Rb2HfBr6 (space group Fm-3m); PET-MAD-S 1.6 (machine-learned potential); formation energy -2.00 eV/atom
ordered Cd₀.₂Zn₀.₈Se₀.₂Te₀.₈ (space group R3m); BLYP (remark: doubtful: it includes the strain energy of another functional's geometry); formation energy -0.54 eV/atom
ordered AlAs₀.₈Sb₀.₂ (space group I4̄m2); DFT-PBEsol; formation energy -0.35 eV/atom
ordered AlP₀.₇₅As₀.₂₅ (space group Pmm2); DFT-PBEsol; lowest optical phonon at the zone centre (negative if imaginary) 95.84 cm⁻¹; mean electronic relative permittivity 8.598; mean lattice thermal conductivity at 300 K 40.34 W/(m K); mean lattice thermal conductivity at 300 K with a single isotope of each element 40.34 W/(m K); long-wavelength refractive index (mean over directions) 2.932
VMn₂ (space group C2/m), on the lattice of VMo2; DFT (LDA) (remark: doubtful); density of states within about 0.2 eV of the Fermi level 1.674 states/eV per atom; spin polarisation near the Fermi level -0.06 %; largest spin moment on one atom 2.293 μB
Pb2HgSn3Se6 (space group C2/m), -1% uniaxial strain along [010]; revTPSS (remark: doubtful: the gap is so narrow that the bands may be crossed or inverted); calculated band gap 0.13 eV
ordered HgS₀.₆Se₀.₂Te₀.₂ (space group R3m); DFT (r2SCAN) (remark: without LO-TO splitting); highest zone-center phonon frequency 272 cm-1
SrZnW₂O₈ (space group I4̄); DFT (LDA); mean electronic relative permittivity 4.378; long-wavelength refractive index (mean over directions) 2.092; birefringence (extraordinary less ordinary index) 0.001
SrPdH₄ (space group Immm), +3% shear strain between [001] and [100]; DFT (LDA); energy relative to the unstrained cell 0.463 meV/atom; shear stress 0.429 GPa
ordered In₀.₂₅Al₀.₅Ga₀.₂₅P₀.₂₅Sb₀.₇₅ (space group Cm); DFT (r2SCAN); volume 28.2 Å³/atom
Ti₃InO (space group Pm3̄m); DFT-PBEsol; net magnetic moment 0.26 μB/atom
Hf2GaC (space group R-3m); HISS; density of states within about 0.2 eV of the Fermi level 0.218 states/eV per atom; mean Fermi velocity 6.897 10⁵ m/s; shear modulus (Hill average) 107.4 GPa; Young's modulus (Hill average) 261.0 GPa; elastic constant C11 337.3 GPa; elastic constant C12 71.76 GPa
CaNiGa₂ (space group Cmcm); r2SCAN+rVV10; density of states within about 0.2 eV of the Fermi level 0.423 states/eV per atom
NbRuIr₂ (space group P4/mmm); hybrid DFT (HSE06); density of states within about 0.2 eV of the Fermi level 0.427 states/eV per atom; mean Fermi velocity 6.713 10⁵ m/s
ordered Sn₀.₁₂₅Ge₀.₁₂₅Si₀.₇₅ (space group P4̄2m), -1.2% biaxial strain in the (001) plane; hybrid DFT (HSE06); calculated smallest direct gap 0.570 eV
Ca₂MgPAs (space group Cmc2₁); WC; volume 24.2 Å³/atom
ordered InSn₀.₅Ge₀.₅S₂ (space group P2/m); DFT-PBEsol; volume 21.6 Å³/atom
RbClF₂ (space group C2/m), on the lattice of CsClF2; HSE06+BSE; binding energy of the lowest direct exciton 5.172 eV
ordered In₀.₂₅Ga₀.₂₅Al₀.₅N (space group R3m); DFT-PBEsol; volume 11.9 Å³/atom
TiNbAu (space group P4/nmm), at 4 GPa; hybrid DFT (HSE06); density of states within about 0.2 eV of the Fermi level 0.689 states/eV per atom
YGa₃ (space group Pm3̄m); DFT-PBEsol; bulk modulus 76 GPa
InGa₂Si (space group Pmmm); DFT-PBEsol; transverse speed of sound in a polycrystal 1.651 km/s; elastic Debye temperature 206.7 K
LaSF (space group R-3m); DFT-PBEsol; formation energy -3.04 eV/atom
Ge₂NiF₆ (space group P3̄); hybrid DFT (HSE06); largest spin moment on one atom 1.806 μB
In2CuO4 (space group P4/ncc), on the lattice of Bi2CuO4; hybrid DFT (HSE06); largest spin moment on one atom 0.714 μB
ordered Mg₀.₂₅Hg₀.₂₅Zn₀.₅S (space group P3m1); DFT (r2SCAN); mean electron effective mass 0.19 m_e
YCu₄Zn₂ (space group I4/mmm), +1.5% biaxial strain in the (001) plane; DFT (r2SCAN); density of states within about 0.2 eV of the Fermi level 0.449 states/eV per atom; energy relative to the unstrained cell 4.536 meV/atom; mean in-plane stress, positive in tension 3.295 GPa
ordered Ga₀.₂Al₀.₈N (space group I4/m), +1.5% uniaxial strain along [001], other dimensions held; DFT (r2SCAN); calculated band gap 3.93 eV
LaTi₂Mn₃ (space group P4/mmm); DFT (r2SCAN) (remark: doubtful); volume 18.9 Å³/atom
akimotoite (MgSiO₃); HSE12s; calculated smallest direct gap 8.809 eV; vs measured: MgSiO3 (enstatite, Pbca): band gap = 8.8 eV (300 K, normal-incidence specular reflectance)
ordered Ba₀.₅Ca₀.₅IrN (space group P4̄m2); DFT-PBEsol; Poisson's ratio (Hill average) 0.302; longitudinal speed of sound in a polycrystal 4.637 km/s; transverse speed of sound in a polycrystal 2.468 km/s; elastic Debye temperature 312.7 K
Pd7Cd (space group Fm-3m), +1.2% uniaxial strain along [110]; MACE-MPA-0 (machine-learned potential) (remark: without LO-TO splitting); highest zone-center phonon frequency 202 cm-1